Calculated properties

Crystal & Case & Functional & Remark & Adsorption energy E$_{ads}$ (negative = exothermic) [eV] \\
\hline
AlMe2Cl adsorbed on α-quartz SiO2(10-10) with 7.6 vicinal silanols per nm² & coverage 0.76 per nm², intact & HSE06-D3//r2SCAN+rVV10 & the same calculation in r2SCAN+rVV10 missed its lab check; counts from the monomer, though the vapour can be largely dimers & -1.45 \\